Calculated properties

Rh(111) (clean surface), surface Rh atom (bonded to 9 Rh, and to O of the adsorbate; 0.1 Å above the adsorbate-free surface's top heavy atom) beside intact adsorbed H2O, adsorbate coverage of 1.01 per nm² by r²SCAN on r²SCAN+rVV10 geometries -> net Bader charge of the rhodium atom in the ground state 0.10 e, Bader charge on core-ionised Rh, counting the hole's positive charge -0.03 e